First-principles data

HSE06 on r²SCAN geometries gives carbon interstitial at the 30-degree C-core basal-plane Shockley partial in SiC [#186] (4H polytype, Burgers vector 1/3⟨1-100⟩, line along ⟨11-20⟩, glide plane (0001), core structure: glide set, with its core atoms paired along the line, one defect per 12.3 Å of line) (remark: not checked against measurements) a ground-state charge of the core-segregated defect with EF at the middle of the band gap of 0.00 e, a lowest-formation-energy charge state in the bulk crystal, EF at midgap of 0.00 e, an ε(+2/+1) − E_VBM,bulk at the core of 0.51 eV, an ε(+1/0) − E_VBM,bulk at the core of 1.28 eV, a (+2/+1) transition level above the bulk valence band maximum for the defect in bulk material of 0.99 eV and a (+1/0) transition level above the bulk valence band maximum for the defect in bulk material of 1.52 eV. transition-state theory on rev-vdW-DF2//r²SCAN+rVV10 predicts that the reaction O-H* + HfCp2Cl2 → O-Hf(C5H5)2Cl* + HCl (HfCp2Cl2 = dichlorobis(cyclopentadienyl)hafnium) at a full inhibitor layer of aniline (bound by aniline + OH* → C6H6N* + H2O; 4.2 per nm²) on OH-terminated amorphous HfO2 (6.7 OH nm⁻²) (surface cell area 1.19 nm², p = 10 Pa) (remark: not checked against measurements; from a constrained structure, not a true saddle; one patch of a glass that a learned potential made; with estimated vibrations) has a lg(k/s⁻¹) for the reaction starting from the adsorbed state, 250 °C of -31.3. rev-vdW-DF2 predicts that the surface reaction CCHCHCCHCC_ads → CHCHC_ads + CCHCC_ads over Ru(10-15) has a dTS(C–C) of the breaking bond of 2.02 angstrom, an imaginary frequency of the transition state (magnitude, rigid slab) of 480 cm^-1, a net Bader charge of the adsorbate at the transition state of -1.71 e and a ZPVE correction to the forward barrier height of -0.08 eV. r²SCAN+rVV10 predicts that HfO2 (polar orthorhombic, Pca2_1) co-doped with Gd on 12.5% and Ti on 6.25% of cation sites, with charge-compensating vacancies on 3.12% of the O sublattice (cell relaxed to zero stress, single Hf26Gd4Ti2O62 SQS, all units switched together through Pbcm, oxygen penetrating the cation planes) (remark: this method missed its lab check; the polar phase is strongly distorted; real films switch at far lower fields) has a homogeneous-switching coercive field from the path's steepest slope, forward of 16.6 MV/cm and an intrinsic switching field from the maximum slope of the energy path, backward of 26.8 MV/cm. harmonic transition-state theory on optB88-vdW//rev-vdW-DF2 predicts that the reaction Al(EtCp)Cl2* → Al(EtCp)Cl* + Cl* on Al/Co-terminated CoAl(110) (remark: the same calculation in rev-vdW-DF2 missed its lab check on barriers) has a log10 of the forward rate coefficient in s⁻¹ at 200 °C of 11.4, a log10 of the forward rate coefficient in s⁻¹ at 300 °C of 11.6, a log10 of the forward rate coefficient in s⁻¹ at 400 °C of 11.8, a 300 °C reverse rate constant per site at unit coverages, log10(k/s⁻¹) of 10.5 and a log10 γ at 300 °C, γ = reaction probability per gas-surface collision of 0.0. PBEsol predicts that antisite copper on the aluminum sublattice (CuAl) in theta-CuAl2 [#140] (remark: not checked against measurements) has a lowest eigenvalue of the elastic dipole tensor (positive for lattice expansion) of -5.1 eV, a second-largest principal component of the elastic dipole tensor (positive if the defect expands the lattice) of -3.2 eV and a P1 (elastic dipole principal values ordered P1 ≥ P2 ≥ P3, positive for dilatation of the crystal) of -0.8 eV. LAK with a full core hole on r²SCAN geometries predicts that an O atom (neighbours Ga at 1.85 Å (which has 3 O), Zn at 1.99 Å (4 O), In at 2.17 Å (5 O); 2.41 Å from the defect) at an O vacancy (charge 0; the missing O was bonded to 1 In, 2 Ga and 1 Zn; nearest metals Ga at 1.7 Å, Ga at 1.7 Å, Zn at 1.8 Å, In at 2.7 Å and Ga at 3.2 Å) in amorphous In-Ga-Zn-O (In:Ga:Zn = 1:3:6) (broadening of 1 eV, energy axis shifted so the ZnO peak matches experiment) (remark: such values missed their lab check; a learned potential made the glass) has a leading-edge position of the O K-edge XAS at σ_abs = 0.25 Mb of 531.32 eV, a normalized first moment of the O K-edge XAS spectrum over 528–548 eV of 538.48 eV, a location of the 1st of 3 maxima in the O K-edge absorption cross-section of 532.2 eV, an O K-edge photoabsorption peak location (no. 2 of 3) of 534.1 eV and an O K-edge XAS peak energy E_peak (3rd of 3) of 541.0 eV. r²SCAN+rVV10//rev-vdW-DF2 predicts that Al(CH3)2Br(ads) → Al(CH3)Br(ads) + CH3(ads) on Al3Ta(110) with Al termination (remark: the same calculation in rev-vdW-DF2 missed its lab check; no saddle was found on the path; the top lies below the separated reactants or products) has an E_max(proposed path) − E(adsorbed reactant) of 0.10 eV and a maximum energy along the proposed reaction path, relative to the gas-phase reactant of -1.63 eV.